Calculated properties

| Crystal | Space group | Functional | Result |
|---|---|---|---|
| Rh2CuZn3 | P4/mmm | r²SCAN | electric field gradient Vzz at Rh 0.45 ×10²¹ V/m²; (Vxx − Vyy)/Vzz at the Rh site 0.00; electric field gradient Vzz at Cu -4.53 ×10²¹ V/m²; (Vxx − Vyy)/Vzz at the Cu site 0.00; magnitude of CQ(Cu) 24.1 MHz; frequency of the uppermost Cu NQR line 12.1 MHz |
| Pd8Zn3As2 | Cmmm, orthorhombic | r²SCAN | electric field gradient Vzz at As 4.38 ×10²¹ V/m²; (Vxx − Vyy)/Vzz at the As site 0.61; magnitude of CQ(As) 32.9 MHz; frequency of the uppermost As NQR line 17.5 MHz |
| RbAuPSeS2 | C2/m, monoclinic | r2SCAN+rVV10 | volume per atom 25.8 Å³/atom |
| AgBiVO5 | C2/c | r²SCAN | orbital-resolved DOS at EF for Ag 4d (eV⁻¹ per Ag atom) 0.036; orbital-resolved DOS at EF for Bi 6s (eV⁻¹ per Bi atom) 0.094; orbital-resolved DOS at EF for Bi 6p (eV⁻¹ per Bi atom) 0.016; orbital-resolved DOS at EF for V 3d (eV⁻¹ per V atom) 0.046; orbital-resolved DOS at EF for O 2p (eV⁻¹ per O atom) 0.044 |